First-principles data

## C11H18Cl2N4OZn (P-1, No. 2)
r²SCAN+rVV10 shifted to the HSE06 gap results
lowest photon energy with direct absorption coefficient α_dir ≥ 1 μm⁻¹: 5.65 eV
computed onset–gap separation (E_onset − E_gap): 0.08 eV
lowest photon energy with direct absorption coefficient α_dir ≥ 10 μm⁻¹: 5.79 eV
direct absorption coefficient at 589 nm: 0.00 per μm
maximum theoretical PV efficiency for a 0.5-micrometer-thick absorber (direct absorption only): 0.0 %

## ErCrO3 (Pnma)
r²SCAN+U shifted to the HSE06 gap results
remark: 4f levels left out
lowest photon energy with direct absorption coefficient α_dir ≥ 1 μm⁻¹: 4.67 eV
computed onset–gap separation (E_onset − E_gap): 0.23 eV
lowest photon energy with direct absorption coefficient α_dir ≥ 10 μm⁻¹: 5.28 eV
direct absorption coefficient at 589 nm: 0.00 per μm
maximum theoretical PV efficiency for a 0.5-micrometer-thick absorber (direct absorption only): 0.0 %